* Ba2AgIn2 in C2/m: r²SCAN second-order elastic constant C$_{11}$ 35.9 GPa, second-order elastic constant C$_{12}$ 26.8 GPa, second-order elastic constant C$_{13}$ 19.8 GPa, second-order elastic constant C$_{22}$ 58.7 GPa, second-order elastic constant C$_{23}$ 20.0 GPa, second-order elastic constant C$_{33}$ 56.7 GPa
* Mg3Rh4In in R-3m: r²SCAN second-order elastic constant C$_{11}$ 242 GPa, second-order elastic constant C$_{12}$ 94.6 GPa, second-order elastic constant C$_{13}$ 82.6 GPa, second-order elastic constant C$_{33}$ 254 GPa, second-order elastic constant C$_{44}$ 63.3 GPa, second-order elastic constant C$_{14}$ -13.8 GPa